Crystal; Symmetry; System; Functional; Remark; Result
CdLi2SiS4; Pmn21; n-type carriers; HSE06 + SOC; -; "Seebeck coefficient at 300 K (doping 1e+18 per cm³) -348 μV/K; Seebeck coefficient at 300 K (doping 1e+19 per cm³) -164 μV/K; Seebeck coefficient at 300 K (doping 1e+20 per cm³) -47 μV/K"
ZnCdTeSe; I212121; n-type carriers; HSE06 + SOC; -; "Seebeck coefficient at 900 K (doping 1e+18 per cm³) -372 μV/K; Seebeck coefficient at 900 K (doping 1e+19 per cm³) -188 μV/K; Seebeck coefficient at 900 K (doping 1e+20 per cm³) -67 μV/K"
Pr2Ta2O7Cl2; C2/m; at 600 K; r²SCAN; -; "frequency below which heat is carried (50%) 70 cm-1; frequency below which heat is carried (90%) 284 cm-1"
SrBaTe4; P4/nbm; hole-type charge carriers; r2SCAN + SOC; The undoped crystal's own electrons and holes change the coefficient by 10 μV/K or more up to 10¹⁸ per cm³ at 600 K and up to 10¹⁹ at 900 K, and the second set's often at heavier doping and lower temperature too. Those values hang on the gap, and on giving electrons and holes the same relaxation time. r2SCAN usually makes a gap too narrow. HSE06 gives these bands a gap of 0.94 eV; "Seebeck coefficient at 300 K (doping 1e+18 per cm³) 409 μV/K; Seebeck coefficient at 300 K (doping 1e+19 per cm³) 218 μV/K; Seebeck coefficient at 300 K (doping 1e+20 per cm³) 74 μV/K"
HfTaP3O12; R3c; -; r²SCAN; -; "powder d 0.79 pm/V; largest d with pump and harmonic polarised alike 1.32 pm/V; Miller ratio 0.111 pm/V"
BiBO3; P21/c; n-type carriers; r2SCAN + SOC; -; "highest power factor over relaxation time (300 K) 16 ×10¹⁰ W/(m K² s); highest power factor over relaxation time (600 K) 25 ×10¹⁰ W/(m K² s); highest power factor over relaxation time (900 K) 28 ×10¹⁰ W/(m K² s)"
VGaO4; Pnc2; -; r²SCAN; signs depend on the cell's orientation; "piezoelectric stress coefficient (e15) -0.34 C/m²; piezoelectric stress coefficient (e24) 4.44 C/m²; piezoelectric stress coefficient (e31) 0.95 C/m²; piezoelectric stress coefficient (e32) 0.60 C/m²; piezoelectric stress coefficient (e33) 1.29 C/m²"
CoAgS2; R-3m; -; r²SCAN; -; isochoric specific heat at 298 K 0.376 J/(g K)
ZnMg2BN3; P63/mmc; -; r²SCAN; -; "energy above hull 12 meV/atom; cohesive energy 4.50 eV/atom; density 3.27 g/cm³"
InAgTeS; Cc; -; HSE06 + SOC; -; "undoped conductivity over relaxation time (best conducting, 600 K) 8.6e-05 ×10¹⁸ per Ω m s; undoped conductivity over relaxation time (best conducting, 900 K) 0.0061 ×10¹⁸ per Ω m s; undoped conductivity over relaxation time (second, 600 K) 6.9e-05 ×10¹⁸ per Ω m s; undoped conductivity over relaxation time (second, 900 K) 0.0050 ×10¹⁸ per Ω m s; undoped conductivity over relaxation time (third, 600 K) 6.6e-05 ×10¹⁸ per Ω m s; undoped conductivity over relaxation time (third, 900 K) 0.0048 ×10¹⁸ per Ω m s"
MgGaAlTe4; I-4; electrons; HSE06 + SOC; -; "highest power factor over relaxation time (with a coefficient of at least 100 microvolt per K, 300 K) 2.3 ×10¹⁰ W/(m K² s); highest power factor over relaxation time (with a coefficient of at least 100 microvolt per K, 600 K) 8.2 ×10¹⁰ W/(m K² s); highest power factor over relaxation time (with a coefficient of at least 100 microvolt per K, 900 K) 26 ×10¹⁰ W/(m K² s)"
Cr3MnCu2Se8; R-3m; -; r²SCAN; -; "nearest neighbours (Cu–Se) 2.37 Å; nearest neighbours (Cr–Se) 2.52 Å; nearest neighbours (Mn–Se) 2.52 Å"